Y2FeIrSi2 (P-4m2) by r2SCAN => iron electric field gradient (Vzz) -0.78 ×10²¹ V/m², quadrupole asymmetry parameter for iron 0.41, iridium electric field gradient (Vzz) 7.76 ×10²¹ V/m², quadrupole asymmetry parameter for iridium 0.07
P4/mmm BaNb4O6(100)/Pna21 BiInO3(110) by r2SCAN+rVV10 with HSE06 band edges (remark: this method failed a lab check: a barrier's change between two metals on one substrate) => electron injection barrier 1.31 eV
Mg2PN3 (Cmc21), Sc on Mg's site by r2SCAN with HSE06 band edges => (3−/2−) level relative to the valence band maximum 5.06 eV, (3−/2−) level's depth below the conduction band minimum 0.00 eV
SrPdGaAl (R3m) by r2SCAN => visible light transmission (VLT) through a 10 nm film 52 %
Ag6IrCl12 (R-3) by r2SCAN+rVV10 => silver electric field gradient (Vzz) 3.63 ×10²¹ V/m², quadrupole asymmetry parameter for silver 0.67, iridium electric field gradient (Vzz) 0.83 ×10²¹ V/m², quadrupole asymmetry parameter for iridium 0.00, magnitude of CQ(Ir) 16.4 MHz, highest ν_NQR(Ir) 8.20 MHz
BaFeB (P4/nmm) by r2SCAN with spin–orbit coupling => orbital moment μL of Ba for spins parallel to the c axis -0.001 μB, orbital moment μL of Fe for spins parallel to the c axis 0.010 μB, Ba orbital moment for magnetization along the a axis 0.004 μB
K3Na2IrO6 (C2/m), 193Ir Mössbauer spectrum by r2SCAN => nuclear quadrupole splitting of Ir 0.98 mm/s, iridium electric field gradient (Vzz) 5.83 ×10²¹ V/m², quadrupole asymmetry parameter for iridium 0.76
MoMnSi (P-62m) by r2SCAN with spin–orbit coupling => magnetocrystalline anisotropy energy per unit volume 0.74 MJ/m³, MCA energy 0.19 meV per magnetic atom, anisotropy field Ba 6.7 T, hardness parameter κ 3.48, theoretical (BH)_max 15 kJ/m³